Within r2SCAN+rVV10, AlEt3 adsorbed on bare wurtzite ZnO(10-10) (non-dissociative adsorption, θ = 0.75 nm⁻²) is found to have a length of the shortest adsorbate-to-surface C-Zn bond of 2.12 Å, a length of the shortest adsorbate-to-surface Al-O bond of 1.81 Å, a maximum adsorption-induced Al–C bond length change of 0.245 Å and a maximum adsorption-induced C–H bond length change of 0.021 Å.